DFT results

α-cristobalite SiO2(101) surface carrying 4.9 Si-H per nm², C atom (in C5H9O2; bonded to H and 2 C) of reacted acetylacetone (enol) (turned into C5H9O2 (with H from the slab, on Si)), at a coverage of 0.61/nm² by PBEsol ΔSCF on r²SCAN+rVV10 geometries (remark: its lab check passed, but had no case like this; other products may be lower) → C 1s core-level binding energy (CLBE, from the surface's pre-adsorption vacuum level, aligned to one measured peak) 289.24 eV
amorphous HfO2 with 6.7 OH per nm², C atom (bonded to 3 H and O; one of 4 alike) of intact adsorbed Ti(OMe)4, coverage 0.84 per nm² by r²SCAN ΔSCF on r²SCAN+rVV10 geometries (remark: its lab check passed, but had no case like this; one small patch, and a learned potential made the glass; a bond of the surface opens) → C 1s core-level binding energy (CLBE, from the surface's pre-adsorption vacuum level, aligned to one measured peak) 290.62 eV